First-principles data

DFT (PBEsol) predicts that a neutral vanadium-on-tungsten antisite in Zr2V3W (R-3m) (supercell of 24 atoms) has a N(E) within ~0.4 eV of E_F of 1.523 states/eV per atom. hybrid DFT (HSE06) predicts that the Mg2TaN3(1 1 0) surface (C2/c) (5.0 Å thick) has an EA of 2.18 eV. DFT (PBEsol) predicts that the (101) surface of MoRu3Al2 (P4/mmm) (8.5 Å film) has a WF of 4.27 eV. DFT (r2SCAN) predicts that Li4BaSrO4 (C2/m) (remark: doubtful) has a hole effective mass m_h* harmonically averaged over directions of 1.507 mₑ. PBEsol+DMFT gives Pd5Ni (P4/mmm) a maximum long-time d-shell magnetic moment in the paramagnetic phase of 0.699 μB, a maximum instantaneous local moment of a d shell of 1.072 μB and a quasiparticle mass renormalisation of 1.543. r2SCAN+SOC predicts that the PtPd5GeSi2(0 1 0) surface (Amm2) (22.3 Å thick) has a calculated VBM–CBM gap of 0.00 eV. hybrid DFT (HSE06) predicts that a neutral oxygen monovacancy (next to 3 Ga and 1 Zn) in ZnGa5O8 (I-4m2) (supercell of 28 atoms) has a N(E) within ~0.4 eV of E_F of 0.082 states/eV per atom. DFT (r2SCAN) predicts that a niobium-on-molybdenum substitution in TiMoN2 (P6_3/mmc) (sublattice concentration 1/8) has a lattice parameter along the a axis of 2.871 Å, a length of lattice vector c of 11.11 Å, an average distance from the impurity site to the 6 nearest atoms of 2.167 Å and a relative change in mean atomic volume of 0.633 %.